Calculated properties

PET-OMat-S+D3(BJ) (machine-learned potential) predicts that a neutral selenium-on-mercury antisite defect (SeHg) (next to 4 Se) in Hg<sub>3</sub>Zn<sub>3</sub>Se<sub>5</sub>Te in P3m1 (36-atom simulation cell, with respect to the elemental phases) has a formation energy of 1.06 eV.
r²SCAN gives a neutral vacant aluminum site (VAl) (next to 1 As and 3 Sb) in Al<sub>3</sub>AsSb<sub>2</sub> in Cm (30-atom simulation cell, with respect to the elemental phases) (remark: doubtful) a formation energy of 3.17 eV.
RPBE predicts that a neutral vacant zinc site (VZn) (site 2 of 3) in Mg<sub>3</sub>Zn<sub>3</sub>Se<sub>5</sub>O in R3 (24-atom simulation cell, with respect to the elemental phases) (remark: doubtful: it includes the strain energy of another functional's geometry) has a formation energy of 2.90 eV.
SevenNet-0 (machine-learned potential) predicts that a neutral vacant gallium site (VGa) in ordered InAl<sub>0.5</sub>Ga<sub>0.5</sub>O<sub>3</sub> in R3 (40-atom simulation cell, with respect to the elemental phases) has a formation energy of 8.01 eV.